O_i in low-density a-InGaZnO4 (ρ = 5.53 g/cm³), E_F at the CBM, referenced to ½O2 / HSE06 (relaxed in HSE06) (remark: a learned potential made the glass; not checked against measurements, and a related check on crystals missed) / standard deviation over sites of the formation energy (charge -1) 0.29 eV / standard deviation over sites of the formation energy (charge -2) 0.38 eV
vacant O site near the interface of (001)-oriented monoclinic ZrO2 on amorphous SiO2, 0.5 Å into monoclinic ZrO2 from interface 2, site bonded to 1 Si + 2 Zr / HISS (remark: one site in one model; a nearby site is lower; a lower state of another sort isn't counted; the same calculation in HSE06 missed its lab check) / transition level above valence band of monoclinic ZrO2 (+2/0) 4.74 eV
cubic cobalt monosilicide in P213, No. 198, freestanding (100) thin film (t = 0.66 nm), thickness 12 atomic layers, each face terminated by Co and Si and cut 0.87 Å above the subsurface Co/Si layer, ordered Cl adatoms on the top face only, areal density 5.2 nm⁻² / DFT-r2SCAN (remark: a lower magnetic state may have been missed; magnetic here, unlike the bulk, perhaps spuriously; functionals differ widely on its moments) / largest atomic magnetic moment 1.19 μB / lowest atomic magnetic moment (negative if opposed to the largest) -0.84 μB / net sum of the atomic magnetic moments (per 13-atom cell) 1.43 μB
orthorhombic strontium bismuth tantalate in Cmc21, No. 36, Mn_i defect / DFT-r2SCAN (remark: a lower state may be missing) / unpaired electrons (charge +7) 0.0 / unpaired electrons (charge +6) 1 / unpaired electrons (charge +5) 2 / unpaired electrons (charge +4) 3 / unpaired electrons (charge +3) 4 / unpaired electrons (charge +2) 3
amorphous In-Zn oxide (In:Zn = 1:3), O atom (bonded to 3 In and 1 Zn; 3.11 Å from the defect) at an O vacancy (charge +2; the missing O was bonded to 1 In and 3 Zn; nearest metals Zn at 2.1 Å, Zn at 2.1 Å, In at 2.5 Å, Zn at 2.8 Å and In at 3.3 Å) / DFT-r2SCAN (remark: such values missed their lab check; a learned potential made the glass) / quadrupole coupling C_Q of ¹⁷O 2.47 MHz / field-gradient asymmetry η 0.59
orthorhombic hafnium oxide in Pca21, No. 29, Si_Hf–O_i complex, net charge -2, oxygen site of coordination number 3, defect symmetry C1 / HSE06 at r2SCAN's lattice / mean distance from Si to 4 O neighbours (for the defect's Si) 1.676 Å / bond length O-Si (the shortest at the defect) 1.658 Å
freestanding ZrO2 membrane with (-111) faces and 6 cation layers, derived from the monoclinic P21/c polymorph, clean, 1 Hf-for-Zr substitution per surface cell of 44 Å², dopants in the outermost cation layer / PBEsol on r2SCAN+rVV10 geometries (remark: not checked against measurements) / solution energy (taking up monoclinic HfO2 and giving off monoclinic ZrO2) 0.068 eV per Hf / change on doping in the vacuum-level step (face near the dopants minus far face) 0.05 eV
a Si dangling bond (backed by two Si and one O) near the interface of HfSiO4 on Si(001), 0.6 Å into the Si from interface 2, the lower (001) face of Si against HfSiO4, total charge 0, reaction: Si-F + H2O → Si-OH + HF / RPBE (remark: one path at one site in one model; not checked against measurements) / forward barrier 1.71 eV / reverse barrier 0.96 eV / reaction energy (final less initial state) 0.76 eV
HCHO* → CH2* + O* step on a θ-CuAl2(101) slab with mixed Al/Cu termination / rev-vdW-DF2 / C-O distance in the transition state (breaking bond) 2.05 Å / magnitude of the transition state's imaginary frequency (rigid slab) 412 cm-1 / net Bader charge on the adsorbate in the transition state -2.15 e / zero-point correction to the forward barrier -0.09 eV
TiCl4* + SiCl3* -> TiCl3* + SiCl4* on Si/Ti-terminated Ti5Si3 (0001) / RPBE//rev-vdW-DF2 (remark: the program warned about an electronic state; a much lower path may exist; only an estimate, as no saddle converged; further bonds break past the saddle) / activation barrier from the separately adsorbed reactants 2.04 eV
GaN(0001), with NH2 on three in four of the top Ga atoms and NH3 on the rest, etch step *Ga + *NH2 + HF(g) + NH3(g) → *Ga-F + NH3(g) + NH3(g) (HF turning NH2 into NH3, with NH3 as the proton's relay), 1.05 nm² cell / rev-vdW-DF2//r2SCAN+rVV10 (remark: not checked against measurements; the polar slab has an unscreened field) / activation barrier (from an intermediate) 1.37 eV / transition-state energy (relative to the separated reactants) 0.07 eV / reverse barrier (from an intermediate) 0.73 eV
gaseous SO2, name: sulfur dioxide / binary-encounter-Bethe (BEB) theory on G0W0 levels//ωB97X-D3(BJ) (remark: not checked against measurements) / total electron-impact ionization cross section at 15 eV 0.272 Å² / total electron-impact ionization cross section at 20 eV 1.22 Å² / total electron-impact ionization cross section at 30 eV 3.03 Å² / total electron-impact ionization cross section at 50 eV 4.82 Å² / total electron-impact ionization cross section at 70 eV 5.44 Å² / total electron-impact ionization cross section at 100 eV 5.59 Å²
a-In-Zn-O (cation ratio In:Zn = 1:1), In atom (bonded to 6 O; 3.93 Å from the defect) at an O vacancy with one H 2.3 Å away (charge -1; as H on metal; the missing O was bonded to 1 In and 3 Zn; the metals nearest to the vacant site are In at 1.5 Å, Zn at 1.7 Å, Zn at 1.9 Å, Zn at 2.4 Å and Zn at 3.4 Å) / DFT-r2SCAN (remark: such values missed their lab check, which had only other elements; a learned potential made the glass; it may ionize in a larger cell; metals trap two of the electrons, and in HSE06 such forms are almost never as stable as charge +1) / quadrupole coupling C_Q of ¹¹⁵In 106 MHz / field-gradient asymmetry η 0.88
otherwise clean Ge(001)-2×1, strained by −1.5% in its plane, reaction SiH3* → SiH2* + H* (decomposition of an adsorbed fragment; the group's H moves to a surface Ge atom that is two bonds from its site, and its Si atom bonds to a surface Ge atom that is two bonds from its site) at the two atoms of one dimer (Ge-SiH3 and Ge-H), 2.48 nm² cell / HSE06-D3(BJ)//r2SCAN+rVV10 (remark: not checked against measurements) / reaction energy (to the product, at the best site found) -0.23 eV
SiH3N(CH3)2 on the Si-terminated RhSi(011) surface (MnP type, axes b < a < c) with a precoverage of 7.6 Cl per nm², slab area 1.58 × 10⁻¹⁴ cm² per cell / RPBE//rev-vdW-DF2 (remark: the same calculation in rev-vdW-DF2 missed its lab check on clean surfaces; the layer rearranges into a higher form than its reference, and a lower one may exist; an adsorbed state may be short-lived; it may split as it lands) / change in adsorption energy from the clean surface (positive if weaker) 1.91 eV
reaction Ni(CH2CHCH2)(Cp)* → Ni(CH2CHCH2)* + (Cp)* on Al/Ni-terminated NiAl(110) precovered with 2.1 CH3CH(CH2)CH3 per nm², slab area 0.94 × 10⁻¹⁴ cm² per cell / r2SCAN+rVV10//rev-vdW-DF2 (remark: the same calculation in rev-vdW-DF2 missed its lab check on clean surfaces' barriers; DFT didn't follow the whole path; the clean surface's value is doubtful; it binds differently on the clean surface) / energy of the transition state less that on the clean surface, both relative to the gas -0.56 eV
intermediate of the gas-phase ligand exchange MoO2(acac)2 + SiH3N(CH3)2 → MoO2(N(CH3)2)(acac) + SiH3OC(CH3)(CHC(CH3)(O)), singlet, with both the old and the new bonds; acac: acetylacetonate / ωB97M-V//ωB97X-D3(BJ) (ωB97X-V for some structures) (remark: not checked against measurements) / enthalpy at 298 K relative to the separated reactants -10.6 kJ/mol
alpha-germanium selenide, Bi_Ge defect / DFT-HSE06 (remark: this method missed its lab check) / highest stable charge 1 e / lowest stable charge -1 e
aqueous conversion of [Zr(C8H4O4)(OH)2(H2O)3] (capped trigonal prismatic, singlet, ligand bound by 2 carboxyl O) to [Zr(C8H4O4)(OH)2(H2O)4] (dodecahedral, singlet, ligand bound by 2 carboxyl O), balanced by liquid water; ligand, in any protonation state: phthalate / ωB97M-V/SMD//B3LYP-D4 with 12 explicit outer waters and a learned potential's vibrations (remark: not checked against measurements; unsure by about 10 kJ/mol) / standard Gibbs energy change at 25 °C 11.0 kJ/mol
zinc-blende GaP in F-43m, Mg on Ga's site next to O on P's site, in its lowest form at each charge / DFT-r2SCAN (remark: not checked against measurements) / lowest principal value of the elastic dipole (positive if it expands the crystal) (charge -1, Fermi level at the valence band top) -8.0 eV / middle principal value of the elastic dipole (positive if it expands the crystal) (charge -1, Fermi level at the valence band top) -7.3 eV / highest principal value of the elastic dipole (positive if it expands the crystal) (charge -1, Fermi level at the valence band top) 2.9 eV
reaction MoH2(EtCp)2* → MoH(EtCp)2* + H* on Mo(110) precovered with 9.1 H per nm², slab area 1.75 × 10⁻¹⁴ cm² per cell / rev-vdW-DF2 (remark: this method missed its lab check on clean surfaces' barriers) / energy of the transition state relative to the gas-phase reactant -4.14 eV / energy of the transition state less that on the clean surface, both relative to the gas 0.47 eV
SiO2-covered 4H-SiC(11-20), O vacancy (charge -2; 2.0 Å into the amorphous SiO2 from the interface; nearest its centre are Si at 1.1 Å, Si at 1.5 Å and O at 2.1 Å) in a stack / PBEsol on HSE06 geometries (remark: atoms' shifts narrowly missed their lab check; one small model of the interface; its carriers may lie in a trap of the stack's own; the defect has rebonded away from its first site) / initial-state O 1s binding-energy shift caused by the defect (one atom 3.7 Å from the defect's centre) -1.69 eV / initial-state C 1s binding-energy shift caused by the defect (one atom 3.9 Å from the defect's centre) -3.57 eV / initial-state O 1s binding-energy shift caused by the defect (one atom 4.0 Å from the defect's centre) -0.57 eV / initial-state Si 2p binding-energy shift caused by the defect (one atom 4.1 Å from the defect's centre) -0.58 eV / initial-state O 1s binding-energy shift caused by the defect (one atom 4.2 Å from the defect's centre) -0.57 eV
4H-SiC in P63mc, B on Si's site next to interstitial F, 4H polytype, charge -1, spin 1/2, on the quasi-cubic site of Si, about C1 symmetry, nucleus: Si with 4 C at 1.80 to 1.91 Å, 1.8 Å from the atom with the most spin / DD-PBE0 on HSE06 geometries (remark: this charge is never the stable one; the isotropic part lacks core polarization) / isotropic ²⁹Si hyperfine coupling a -10.8 MHz / axial ²⁹Si hyperfine coupling b (A∥ = a + 2b) -2.67 MHz
3-atom Pd cluster on the Rh(111) surface, energetically preferred flat adsorption geometry / DFT-PBEsol / shortest Pd-Pd distance within the cluster 2.71 Å / shortest distance to a surface Rh atom 2.60 Å / net Bader charge on the cluster -0.12 e / net Hirshfeld spin moment on the cluster 0.0 μB / adhesion energy against the free cluster frozen in this shape (positive if bound) 8.11 eV